DFT results

ScTi2Co3 [No. 123] / HSE / theoretical energy gap 0.0 eV
Ti2NiGa [No. 123] / r2SCAN+rVV10 / atomic volume 14 Å³ per atom
TaAu6Al [No. 123] / TM / atomic volume 17 Å³ per atom
C40 molybdenum disilicide, biaxial ε∥ = -2.4%, (10-10) plane / PET-OMat-S+D3(BJ) (machine-learned potential) / ΔE vs. the undeformed cell 24.91 meV atom⁻¹ / mean in-plane stress (negative in compression) -13.31 GPa
ordered Mg0.2Zn0.8Te [No. 119] / HSE / theoretical energy gap 2.3 eV
Ge2N2O [No. 36], under uniaxial strain of +2% in the [010] direction / r²SCAN / theoretical energy gap 3.4 eV
ordered AlP0.5As0.5 [No. 156], ε_biax = +2.4% in the (0001) plane, all other strains zero / GGA-PBEsol / ΔE vs. the undeformed cell 14.28 meV atom⁻¹ / mean in-plane stress (negative in compression) 4.223 GPa
PbSi3CGe3 [No. 25], biaxial ε∥ = +2.4%, (100) plane / HSE / frequency of the lowest Γ-point optical mode (negative values denote imaginary frequencies) 81.05 cm⁻¹
Ga3NAs2 [No. 119] / DFT-LDA / atomic volume 18 Å³ per atom
MgHfPtZn [F-43m], +1.5% biaxial strain in the (001) plane / DFT-LDA / theoretical energy gap 0.0 eV
ordered Sc0.5In0.5N [No. 115], under uniaxial strain of -0.75% in the [001] direction / r²SCAN / mean transverse strain ε_trans 0.303 %
AlBN2 [R3m], at 6 GPa / r²SCAN / change in cell volume -2.196 %
BaCaCu2Ag2 [P-3m1] / PET-OMAD-S (machine-learned potential) / Hill-averaged shear modulus GH 18.33 GPa / Hill-averaged Young's modulus 48.48 GPa / second-order elastic constant C11 83.71 GPa / second-order elastic constant C12 38.80 GPa / second-order elastic constant C13 33.72 GPa / second-order elastic constant C33 48.73 GPa
LaY2ZrO [No. 123] / SCAN+rVV10 / formation enthalpy -1.3 eV/atom
Ga7P6Sb [No. 160] / r2SCAN+D4 / formation enthalpy -0.4 eV/atom
NaGeO6I [No. 149], ε_biax = -3% in the (0001) plane, all other strains zero / GGA-PBEsol / frequency of the lowest Γ-point optical mode (negative values denote imaginary frequencies) 158.8 cm⁻¹